Calculated properties

- Ta2Mo2S7Te (space group P3m1, No. 156), neutral v_Mo (site 1 of 2), 36-atom host supercell, chemical potentials taken from the elemental phases: r2SCAN+D3(BJ) energy of formation 6.3 eV
- Nb4Ir3Rh (space group Pmmm, No. 47), neutral v_Ir (next to 2 Ir, 8 Nb and 2 Rh), 32-atom host supercell, chemical potentials taken from the elemental phases: SOGGA (remark: doubtful: it includes the strain energy of another functional's geometry) energy of formation 3.7 eV
- UPd2Al3 (space group P6/mmm, No. 191), neutral v_Al, 36-atom host supercell, chemical potentials taken from the elemental phases: r2SCAN (remark: not the ground state; doubtful: it includes the strain energy of another functional's geometry) energy of formation 2.7 eV
- Ni2Al9 (space group P21/c, No. 14), neutral v_Ni, supercell of 44 atoms, under aluminum-rich conditions: HSE06 (remark: doubtful: it includes the strain energy of another functional's geometry) energy of formation 0.6 eV